Simulation summary

compound, space group, case, theory, remark, result
In₂Al, #12, -, hybrid DFT (HSE06), -, electronic DOS in a window of about ±0.2 eV centered on the Fermi energy 0.392 states/eV per atom
ZrRhPdAu, #47, -, r2SCAN+SOC, -, electronic DOS in a window of about ±0.2 eV centered on the Fermi energy 0.188 states/eV per atom; average band velocity magnitude at E_F 3.607 10⁵ m/s
Mo2TiTe6, R-3, on the lattice of Hf2TiTe6, DFT-LDA, -, electronic DOS in a window of about ±0.2 eV centered on the Fermi energy 0.910 states/eV per atom; largest local magnetic moment (spin contribution) 0.006 μ_B
L21 MnFe₂Ga, #225, -, rSCAN, not the ground state, electronic DOS in a window of about ±0.2 eV centered on the Fermi energy 0.890 states/eV per atom; average band velocity magnitude at E_F 2.691 10⁵ m/s; DOS spin polarization near E_F -46.65 %; largest local magnetic moment (spin contribution) 2.769 μ_B